{"formula": "CoPt", "sg": "Pm-3m", "xc": "SevenNet-l3i5 (machine-learned potential)", "remark": "without LO-TO splitting", "highest zone-center phonon [cm-1]": 196}